Simulation summary

crystal; space group; case; method; remark; result
alpha-quartz SiO2; P3221; N on O's site next to interstitial F, charge -1, spin 1/2, about C1 symmetry, nucleus: F with 1 Si at 1.72 Å, part of the defect, 2.22 Å from the atom with the most spin; r²SCAN on HSE06 geometries; in a test radical the isotropic part was over 25% off the all-electron value; "isotropic ¹⁹F hyperfine coupling a 228 MHz; axial ¹⁹F hyperfine coupling b (A∥ = a + 2b) 176 MHz"
alpha-GaN; -; F_i–V_Ga complex, charge +1, spin 3/2, about C3v symmetry, nucleus: F with 1 N at 1.46 Å, part of the defect, 2.58 Å from the atom with the most spin; PBEsol on HSE06 geometries; "a state with opposed spins is lower; the ground state is unsure; in a test radical the isotropic part was over 25% off the all-electron value"; "isotropic ¹⁹F hyperfine coupling a 155 MHz; axial ¹⁹F hyperfine coupling b (A∥ = a + 2b) -16.0 MHz"
diamond cubic Si; Fd-3m; O_i–F_i complex, charge 0, spin 1/2, about Cs symmetry, nucleus: F with 1 Si at 1.63 Å, part of the defect, 2.4 Å from the atom with the most spin; r²SCAN on HSE06 geometries; "this charge is never the stable one; in a test radical the isotropic part was over 25% off the all-electron value"; "isotropic ¹⁹F hyperfine coupling a 250 MHz; axial ¹⁹F hyperfine coupling b (A∥ = a + 2b) 30.5 MHz"
bixbyite In2O3; Ia-3; interstitial F next to interstitial H, charge +1, spin 1/2, about C1 symmetry, nucleus: F with 3 In at 2.14 to 2.40 Å and 1 O at 2.43 Å, part of the defect, 4.72 Å from the atom with the most spin; DD-PBE0 on HSE06 geometries; the defect's images may have set the spin's place; "isotropic ¹⁹F hyperfine coupling a 13.8 MHz; axial ¹⁹F hyperfine coupling b (A∥ = a + 2b) 47.5 MHz; net spin on the atom (in its Voronoi cell) 0.021 electrons"